Simulation summary

The (10-10) surface of Ti2VCN2 [P-3m1] (5.2 Å film) was studied in PET-OMAD-S (machine-learned potential), where its surface energy equals 3.05 J/m2. A 2D form of HfSSe [No. 156] (2 layers) was studied in LDA, where its electron effective mass equals 0.36 m_e. ordered Sn0.5Si1.5GeC [No. 156] was studied in PBEsol, where its density of states within about 0.4 eV of the Fermi level equals 0.128 states/eV per atom. Within PBEsol, a (110) slab of CsCl-type iron rhodium (10.6 Å film) is found to have a work function of 4.89 eV. A (111) slab of niobium metal (Nb) [No. 229] (3.8 Å film) was studied in PET-MAD-S 1.6 (machine-learned potential), where its surface energy equals 2.53 J/m2. As measured, Nb (Im-3m) has a mean surface energy of 2.1 J/m² (high temperature, near melting point). L12 Cu3Ag [No. 221] was studied in r2SCAN+D3(BJ)-ATM, where its density of states within about 0.4 eV of the Fermi level equals 0.296 states/eV per atom and its energy of mixing from Ag and Cu in the Fm-3m structure equals 113.2 meV/atom. Within PBE+D3(BJ), S substituting for Br (site 2 of 4) in HfZrBr8 [P2] (1 in 32) is found to have a substitution energy of 2.35 eV. Within PBEsol, Mn2CoNi [No. 123] (remark: doubtful) is found to have a density of states within about 0.2 eV of the Fermi level of 0.828 states/eV per atom. Li5In4 [P-3m1] was studied in vdW-DF, where its density of states within about 0.4 eV of the Fermi level equals 0.173 states/eV per atom. The (100) surface of Zn2Al5 [C2/m] (9.4 Å film) was studied in rev-vdW-DF2, where its calculated band gap equals 0.00 eV. Within PBE, Zn substituting for Na in K2NaAlF6 [Fm-3m] (1 in 4) is found to have a substitution energy of 4.30 eV. Within PBE, the (11-20) surface of MgZnSSe [P3m1] (6.1 Å film) is found to have a calculated band gap of 2.65 eV. LiSc [C2/m] was studied in PBEsol, where its density equals 2.079 g/cm³, its mean distance to the nearest neighbour equals 2.859 Å, its lattice constant a equals 10.57 Å, its lattice constant b equals 3.200 Å, its lattice constant c equals 5.217 Å and its β of the conventional cell equals 110.1 °. Within LDA, C-site Se (site 3 of 3) in Zr4MoC5 [No. 166] (6.67% Se) is found to have a density of states within about 0.4 eV of the Fermi level of 0.177 states/eV per atom. Pt-site Au (11-fold site) in diplatinum silicide (Pt2Si) [No. 157] (1 in 18) was studied in PBEsol, where its density of states within about 0.4 eV of the Fermi level equals 0.141 states/eV per atom. A (010) slab of ordered PbS0.25Se0.25Te0.5 [No. 12] (11.0 Å film) was studied in r²SCAN, where its ionization potential equals 4.58 eV.